Calculated properties

Ru$_3$Si$_2$B$_2$ (Cmmm, #65)
functional: HSE06 hybrid DFT
remark: without LO-TO splitting
highest phonon wavenumber at q = 0 (without LO–TO splitting): 1257 cm-1

AlFe$_2$Ti (P4/mmm, #123)
functional: DFT-LDA
remark: without LO-TO splitting
highest phonon wavenumber at q = 0 (without LO–TO splitting): 389 cm-1

C$_{12}$Cl$_8$N$_4$S$_2$ (C2/m, #12)
functional: SevenNet-l3i5+D3(BJ) (machine-learned potential)
remark: doubtful: it relaxed to a cell whose proportions differ from the given one's by over 8%; without LO-TO splitting
highest phonon wavenumber at q = 0 (without LO–TO splitting): 1468 cm-1

AgLiCdSiS4 (I-4)
functional: MACE-MPA-0 (machine-learned potential)
remark: without LO-TO splitting
highest phonon wavenumber at q = 0 (without LO–TO splitting): 471 cm-1

Ni3Au2Ga2 (R-3m)
functional: r2SCAN meta-GGA
remark: without LO-TO splitting
highest phonon wavenumber at q = 0 (without LO–TO splitting): 257 cm-1

ZnAuLaCa (F$\bar{4}$3m, #216)
functional: PET-OMAD-S (machine-learned potential)
remark: without LO-TO splitting
highest phonon wavenumber at q = 0 (without LO–TO splitting): 170 cm-1

Sc2GeO5 (C2/c), -1% uniaxial strain along [010]
functional: DFT (PBEsol)
remark: without LO-TO splitting
highest phonon wavenumber at q = 0 (without LO–TO splitting): 830 cm-1

ScRh2Ga4 (R-3m)
functional: MACE-MPA-0 (machine-learned potential)
remark: without LO-TO splitting
highest phonon wavenumber at q = 0 (without LO–TO splitting): 248 cm-1

CoMo$_4$Nb (F$\bar{4}$3m, #216)
functional: r2SCAN meta-GGA
remark: not the ground state; doubtful; without LO-TO splitting
highest phonon wavenumber at q = 0 (without LO–TO splitting): 356 cm-1

Cr3NiSi4 (R3)
functional: SevenNet-0 (machine-learned potential)
remark: without LO-TO splitting
highest phonon wavenumber at q = 0 (without LO–TO splitting): 367 cm-1

In$_5$TiZr$_4$ (P4/mmm, #123)
functional: SevenNet-0 (machine-learned potential)
remark: without LO-TO splitting
highest phonon wavenumber at q = 0 (without LO–TO splitting): 186 cm-1

AlGa$_2$As$_3$ (I$\bar{4}$m2, #119), +2.4% biaxial strain in (001), no Poisson relaxation
functional: r2SCAN meta-GGA
remark: without LO-TO splitting
highest phonon wavenumber at q = 0 (without LO–TO splitting): 361 cm-1

AlAg$_6$Ti (Pmm2, #25)
functional: PET-OMat-S (machine-learned potential)
remark: without LO-TO splitting
highest phonon wavenumber at q = 0 (without LO–TO splitting): 200 cm-1

La$_2$AsBi (P4/mmm, #123)
functional: DFT (PBEsol)
remark: without LO-TO splitting
highest phonon wavenumber at q = 0 (without LO–TO splitting): 148 cm-1

ZrSi$_5$N$_8$ (F$\bar{4}$3m, #216), keeping the GeSi$_5$N$_8$ lattice
functional: DFT (PBEsol)
remark: without LO-TO splitting
highest phonon wavenumber at q = 0 (without LO–TO splitting): 1140 cm-1

Au$_5$La (F$\bar{4}$3m, #216)
functional: DFT (PBEsol)
remark: without LO-TO splitting
highest phonon wavenumber at q = 0 (without LO–TO splitting): 216 cm-1

SnInAg$_4$Sb$_2$ (P$\bar{4}$m2, #115)
functional: PET-MAD-S 1.6 (machine-learned potential)
remark: without LO-TO splitting
highest phonon wavenumber at q = 0 (without LO–TO splitting): 133 cm-1

ZnIn$_5$ (Pmma, #51)
functional: HSE06 hybrid DFT
remark: without LO-TO splitting
highest phonon wavenumber at q = 0 (without LO–TO splitting): 155 cm-1

Ca$_4$AsSe$_2$Cl (I4/mmm, #139)
functional: MACE-MPA-0 (machine-learned potential)
remark: without LO-TO splitting
highest phonon wavenumber at q = 0 (without LO–TO splitting): 201 cm-1

IrMnTiGe (F$\bar{4}$3m, #216)
functional: DFT (PBEsol)
remark: without LO-TO splitting
highest phonon wavenumber at q = 0 (without LO–TO splitting): 251 cm-1

Ni$_4$Pd$_3$Fe (I4/mmm, #139)
functional: r2SCAN meta-GGA
remark: without LO-TO splitting
highest phonon wavenumber at q = 0 (without LO–TO splitting): 263 cm-1

C$_4$H$_{12}$F$_4$O$_2$Se$_2$Sn$_2$ (P$\bar{1}$, #2), external pressure of 2 GPa
functional: PET-OMat-S+D3(BJ) (machine-learned potential)
remark: without LO-TO splitting
highest phonon wavenumber at q = 0 (without LO–TO splitting): 3122 cm-1

MoNb (R$\bar{3}$m, #166)
functional: PET-OMAD-S (machine-learned potential)
remark: without LO-TO splitting
highest phonon wavenumber at q = 0 (without LO–TO splitting): 225 cm-1

Fe$_8$PtPdCo$_2$ (C2/m, #12)
functional: r2SCAN meta-GGA
remark: without LO-TO splitting
highest phonon wavenumber at q = 0 (without LO–TO splitting): 303 cm-1

ZnCd$_3$S$_2$Te$_2$ (R3m, #160)
functional: Stillinger-Weber (force field)
remark: without LO-TO splitting
highest phonon wavenumber at q = 0 (without LO–TO splitting): 409 cm-1

CoPtSi (P4/nmm)
functional: PET-OMat-S (machine-learned potential)
remark: without LO-TO splitting
highest phonon wavenumber at q = 0 (without LO–TO splitting): 431 cm-1

Be$_4$Hg$_2$SeTe$_5$ (P3m1, #156)
functional: r2SCAN meta-GGA
remark: without LO-TO splitting
highest phonon wavenumber at q = 0 (without LO–TO splitting): 530 cm-1

H5NCl2 (Imm2)
functional: PET-OMat-S+D3(BJ) (machine-learned potential)
remark: without LO-TO splitting
highest phonon wavenumber at q = 0 (without LO–TO splitting): 3182 cm-1

Al$_3$Ir$_2$Ta (P4/mmm, #123)
functional: PET-OMat-S (machine-learned potential)
remark: without LO-TO splitting
highest phonon wavenumber at q = 0 (without LO–TO splitting): 404 cm-1

In$_2$Pd$_2$Au$_7$ (Immm, #71)
functional: MACE-MPA-0 (machine-learned potential)
remark: without LO-TO splitting
highest phonon wavenumber at q = 0 (without LO–TO splitting): 141 cm-1

Cu$_2$Ag$_8$Mn (C2/m, #12)
functional: PET-OMat-S (machine-learned potential)
remark: without LO-TO splitting
highest phonon wavenumber at q = 0 (without LO–TO splitting): 174 cm-1

niobium digermanide (NbGe$_2$) (Pnma, #62)
functional: MACE-MPA-0 (machine-learned potential)
remark: without LO-TO splitting
highest phonon wavenumber at q = 0 (without LO–TO splitting): 279 cm-1